## NbTe₃O₉ (Cc, monoclinic)
r2SCAN meta-GGA results
⟨V_Bader⟩(Nb): 9.3 Å³
⟨V_Bader⟩(Te): 16.7 Å³
⟨V_Bader⟩(O): 15.1 Å³